formula & space group & theory & CIE L* & CIELAB red-green coordinate a* & CIELAB b* & C* \\
\hline
Y2ZnSi3 & Imm2 & r²SCAN & 78 & -1 & 3 & 3 \\
Sr3Mg2Zn & P4/mmm, No. 123 & r²SCAN & 82 & -3 & 1 & 3 \\
Ca3Ni4Cu4 & I-43m & r²SCAN & 81 & 2 & 2 & 2 \\
Mo2Pt & I41/amd, No. 141 & r²SCAN & 84 & 2 & 2 & 2 \\
Sc4GeSiN2 & P-6m2 & r²SCAN & 77 & 1 & -4 & 4 \\
Pd4B & C2/c & r²SCAN & 81 & 0.00 & 7 & 7 \\
NiRh & C2/m & r²SCAN & 88 & 2 & 0.00 & 2 \\
Ag5Ga & C2/m, No. 12 & r²SCAN & 91 & 2 & 6 & 6 \\
Ru5Al6 & Immm, No. 71 & r²SCAN & 78 & -2 & 11 & 11 \\
AgIn3Bi2 & Cmcm, No. 63 & r2SCAN+rVV10 & 90 & 0.00 & -1 & 1 \\
Ti6Sn2P & P-62m, No. 189 & r²SCAN & 74 & 6 & -3 & 6 \\
CoPdP & P4/nmm & r²SCAN & 74 & -3 & 7 & 8 \\